Q: What does r2SCAN give for a neutral Co-on-Ni antisite defect (Co(Ni)) in trigonal CoNi in No. 164 (36-atom supercell)?
A: The mean outward shift of the defect site's first shell of neighbours is -0.004 Å and the largest shift of a host atom is 0.009 Å.

Q: What does r2SCAN give for a neutral Ru monovacancy (V(Ru)) in tetragonal Ni6RuZn in No. 123 (32-atom supercell)?
A: The mean outward shift of the defect site's first shell of neighbours is -0.036 Å and the largest shift of a host atom is 0.054 Å.

Q: What does r2SCAN give for a neutral Ca-on-Y antisite defect (Ca(Y)) in cubic AgCaCuY in No. 216 (32-atom supercell)?
A: The mean outward shift of the defect site's first shell of neighbours is 0.097 Å and the largest shift of a host atom is 0.124 Å.

Task: estimate the r2SCAN result for a neutral Zr-on-Hf antisite defect (Zr(Hf)) (site 2 of 2) in trigonal Hf4N6TiZr in No. 143 (36-atom supercell).
Answer: mean outward shift of the defect site's first shell of neighbours 0.019 Å and largest shift of a host atom 0.020 Å

Q: What does PBEsol give for a neutral Zr vacancy in PdZrF6 in R-3 (32-atom cell)?
A: The mean outward shift of the defect site's first shell of neighbours is 0.320 Å and the largest shift of a host atom is 0.332 Å.

Task: estimate the r2SCAN+rVV10 result for a neutral Cl-on-Tc antisite in TcCl3 in C2/m (32-atom cell).
Answer: mean outward shift of the defect site's first shell of neighbours 0.331 Å and largest shift of a host atom 0.687 Å

Q: What does PBEsol give for a neutral Co-on-Ru antisite defect (Co(Ru)) in tetragonal CoIrRu in No. 107 (27-atom supercell)?
A: The mean outward shift of the defect site's first shell of neighbours is -0.009 Å and the largest shift of a host atom is 0.014 Å.

Q: What does r2SCAN give for a neutral Ga vacancy in InGaAlSb3 in Cm (36-atom cell)?
A: The mean outward shift of the defect site's first shell of neighbours is -0.224 Å and the largest shift of a host atom is 0.386 Å.

Task: estimate the r2SCAN result for a neutral Ru monovacancy (V(Ru)) in hexagonal Ga3Mg3Ru2 in No. 189 (24-atom supercell).
Answer: mean outward shift of the defect site's first shell of neighbours 0.003 Å and largest shift of a host atom 0.098 Å

Q: What does r2SCAN give for a neutral Sn-on-Se antisite defect (Sn(Se)) (site 2 of 3) in orthorhombic Pb3Se4Sn in No. 31 (32-atom supercell)?
A: The mean outward shift of the defect site's first shell of neighbours is 0.013 Å and the largest shift of a host atom is 0.375 Å.

Task: estimate the r2SCAN result for a neutral Hf monovacancy (V(Hf)) (next to 6 C) in monoclinic C3Hf6N4Zr in No. 12 (42-atom supercell).
Answer: mean outward shift of the defect site's first shell of neighbours 0.122 Å and largest shift of a host atom 0.126 Å

Q: What does r2SCAN give for a neutral Rh monovacancy (V(Rh)) in cubic Al2CuRh in No. 225 (32-atom supercell)?
A: The mean outward shift of the defect site's first shell of neighbours is -0.038 Å and the largest shift of a host atom is 0.038 Å.

Task: estimate the r2SCAN result for a neutral Ti monovacancy (V(Ti)) in hexagonal CMgTi2 in No. 194 (32-atom supercell).
Answer: mean outward shift of the defect site's first shell of neighbours 0.087 Å and largest shift of a host atom 0.117 Å

Q: What does r2SCAN give for a neutral Ir vacancy (site 2 of 3) in LaIr2Ge in I41/amd (32-atom cell)?
A: The mean outward shift of the defect site's first shell of neighbours is -0.095 Å and the largest shift of a host atom is 0.101 Å.

Q: What does r2SCAN give for a neutral C monovacancy (V(C)) in monoclinic CNSc4Se2 in No. 10 (32-atom supercell)?
A: The mean outward shift of the defect site's first shell of neighbours is 0.140 Å and the largest shift of a host atom is 0.150 Å.

Task: estimate the r2SCAN result for a neutral Ac-on-K antisite defect (Ac(K)) in rhombohedral AcKSeTe in No. 160 (28-atom supercell).
Answer: mean outward shift of the defect site's first shell of neighbours -0.165 Å and largest shift of a host atom 0.210 Å

Task: estimate the r2SCAN result for a neutral Mg-on-Zn antisite (site 1 of 2) in Mg3Zn4O7 in C2/m (42-atom cell).
Answer: mean outward shift of the defect site's first shell of neighbours -0.022 Å and largest shift of a host atom 0.025 Å

Q: What does r2SCAN give for a neutral Ta-on-Ir antisite defect (Ta(Ir)) in tetragonal Ir2MgTa in No. 123 (32-atom supercell)?
A: The mean outward shift of the defect site's first shell of neighbours is 0.045 Å and the largest shift of a host atom is 0.097 Å.

Q: What does r2SCAN give for a neutral Ga monovacancy (V(Ga)) in trigonal GaMgRh in No. 157 (27-atom supercell)?
A: The mean outward shift of the defect site's first shell of neighbours is -0.092 Å and the largest shift of a host atom is 0.556 Å.

Task: estimate the PBEsol result for a neutral Ga monovacancy (V(Ga)) (site 2 of 2) in monoclinic AlGa2In3P6 in No. 6 (24-atom supercell).
Answer: mean outward shift of the defect site's first shell of neighbours -0.198 Å and largest shift of a host atom 0.421 Å

Q: What does r2SCAN+D3(BJ) give for a neutral S monovacancy (v(S)) (next to 2 Mo and 1 Nb) in orthorhombic MoNb2S8V in No. 25 (24-atom supercell)?
A: The mean outward shift of the defect site's first shell of neighbours is 0.039 Å and the largest shift of a host atom is 0.164 Å.

Task: estimate the r2SCAN result for a neutral Sn monovacancy (V(Sn)) (site 2 of 2) in triclinic Si3Sn in No. 1 (32-atom supercell).
Answer: mean outward shift of the defect site's first shell of neighbours -0.340 Å and largest shift of a host atom 0.525 Å

Task: estimate the HSE06 result for a neutral O monovacancy (V(O)) (site 1 of 4) in monoclinic Co2P2O7 (cobalt pyrophosphate) in No. 14 (44-atom supercell) (remark: not the ground state).
Answer: mean outward shift of the defect site's first shell of neighbours -0.436 Å and largest shift of a host atom 0.733 Å

Task: estimate the r2SCAN result for a neutral Ga monovacancy (V(Ga)) (site 1 of 3) in tetragonal Al3Ga4Sr2Zn in No. 115 (30-atom supercell).
Answer: mean outward shift of the defect site's first shell of neighbours -0.100 Å and largest shift of a host atom 0.107 Å